We ran r2SCAN meta-GGA on Ca solute at the Σ5(210)[001] STGB in bcc Mo (substituting on the most compressed Mo site, one solute atom per 0.89 nm²) (remark: this method missed its lab check) and found that its E_seg vs. substitutional solute in bulk Mo (E_seg < 0: segregation favored) is 0.17 eV.